Q: What does r²SCAN give for a random alloy of Ga0.35Sc0.65TaO4 (space group P2/c)?
A: The alloy mixing energy E_mix is 7.9 meV atom⁻¹, the regular-solution interaction parameter is 0.209 eV per shared site, the volumetric mass density is 7.33 g/cm3 and the volume in excess of the Vegard's law prediction is 0.0 %.

Task: estimate the r²SCAN result for a random alloy of Ba1.5Sr0.5In2O5 (space group Ima2).
Answer: alloy mixing energy E_mix 2.8 meV atom⁻¹, regular-solution interaction parameter 0.068 eV per shared site, volumetric mass density 6.19 g/cm3 and volume in excess of the Vegard's law prediction 0.1 %

Task: estimate the r2SCAN+rVV10 result for a disordered solid solution of Zn0.25Cd0.75SnAs2 (space group I-42d).
Answer: alloy mixing energy E_mix 4.5 meV atom⁻¹, regular-solution interaction parameter 0.095 eV per shared site, volumetric mass density 5.64 g/cm3 and volume in excess of the Vegard's law prediction 0.0 %

Task: estimate the r²SCAN result for a disordered solid solution of Zr0.119Sn0.881O2 (space group P4_2/mnm).
Answer: alloy mixing energy E_mix 9.1 meV atom⁻¹, regular-solution interaction parameter 0.261 eV per shared site, volumetric mass density 6.69 g/cm3 and volume in excess of the Vegard's law prediction 0.1 %

Task: estimate the r2SCAN+rVV10 result for a random alloy of Se0.75Fe0.25O2 (space group P42/mbc) (remark: The cell didn't keep the structure that is given, since its atoms moved up to 1.6 Å from their sites, the atoms of one kind of site moved 0.96 Å together and it was strained by 8%, so its values are those of a distorted form).
Answer: alloy mixing energy E_mix 106.5 meV atom⁻¹, regular-solution interaction parameter 1.703 eV per shared site, volumetric mass density 4.07 g/cm3 and volume in excess of the Vegard's law prediction 7.6 %

Q: What does r²SCAN give for a disordered solid solution of Ni0.375Zn0.625O (space group P6_3mc) (remark: The cell didn't keep the structure that is given, since it was strained by 4%, so its values are those of a distorted form)?
A: The alloy mixing energy E_mix is 104.7 meV atom⁻¹, the regular-solution interaction parameter is 0.894 eV per shared site, the volumetric mass density is 5.67 g/cm3 and the volume in excess of the Vegard's law prediction is 7.3 %.

Task: estimate the r2SCAN+rVV10 result for a disordered solid solution of Mg0.886Hg0.114Te (space group F-43m).
Answer: alloy mixing energy E_mix 4.2 meV atom⁻¹, regular-solution interaction parameter 0.083 eV per shared site, volumetric mass density 4.26 g/cm3 and volume in excess of the Vegard's law prediction -0.1 %

Q: What does r2SCAN+rVV10 give for a random alloy of WS1.485Te0.515 (space group R3m)?
A: The alloy mixing energy E_mix is 27.4 meV atom⁻¹, the regular-solution interaction parameter is 0.215 eV per shared site, the volumetric mass density is 7.94 g/cm3 and the volume in excess of the Vegard's law prediction is 3.9 %.

Q: What does r2SCAN+rVV10 give for a disordered solid solution of Bi2Te1.467Se1.533 (space group R-3m)?
A: The alloy mixing energy E_mix is 13.9 meV atom⁻¹, the regular-solution interaction parameter is 0.093 eV per shared site, the volumetric mass density is 7.51 g/cm3 and the volume in excess of the Vegard's law prediction is 0.6 %.

Q: What does r²SCAN give for a disordered solid solution of V1.75Ta0.25O5 (space group C2/c)?
A: The alloy mixing energy E_mix is 6.9 meV atom⁻¹, the regular-solution interaction parameter is 0.220 eV per shared site, the volumetric mass density is 4.86 g/cm3 and the volume in excess of the Vegard's law prediction is 0.6 %.

Task: estimate the r²SCAN result for a disordered solid solution of Y0.625Gd0.375TaO4 (space group C2/c).
Answer: alloy mixing energy E_mix 0.7 meV atom⁻¹, regular-solution interaction parameter 0.018 eV per shared site, volumetric mass density 8.02 g/cm3 and volume in excess of the Vegard's law prediction 0.0 %

Q: What does r2SCAN+rVV10 give for a disordered solid solution of Ag0.062Mg0.938Te (space group P6_3mc)?
A: The alloy mixing energy E_mix is 18.4 meV atom⁻¹, the regular-solution interaction parameter is 0.629 eV per shared site, the volumetric mass density is 3.92 g/cm3 and the volume in excess of the Vegard's law prediction is 0.3 %.

Task: estimate the r²SCAN result for a disordered solid solution of Co21GaCrB6 (space group Fm-3m).
Answer: alloy mixing energy E_mix -2.1 meV atom⁻¹, regular-solution interaction parameter -0.120 eV per shared site, total spin moment per atom 0.86 μB per atom, volumetric mass density 8.43 g/cm3 and volume in excess of the Vegard's law prediction -0.1 %

Q: What does r2SCAN+U give for a disordered solid solution of Y0.75Lu0.25NiO3 (space group Pnma)?
A: The alloy mixing energy E_mix is 3.8 meV atom⁻¹, the regular-solution interaction parameter is 0.101 eV per shared site, the total spin moment per atom is 0.20 μB per atom, the volumetric mass density is 6.84 g/cm3 and the volume in excess of the Vegard's law prediction is 0.1 %.

Task: estimate the r2SCAN+rVV10 result for a disordered solid solution of Bi0.25Sb1.75Se3 (space group Pnma).
Answer: alloy mixing energy E_mix 0.4 meV atom⁻¹, regular-solution interaction parameter 0.010 eV per shared site, volumetric mass density 5.98 g/cm3 and volume in excess of the Vegard's law prediction 0.1 %

Task: estimate the r²SCAN result for a random alloy of Zr0.75Hf0.25O2 (space group P21/c).
Answer: alloy mixing energy E_mix 0.4 meV atom⁻¹, regular-solution interaction parameter 0.006 eV per shared site, volumetric mass density 6.84 g/cm3 and volume in excess of the Vegard's law prediction 0.0 %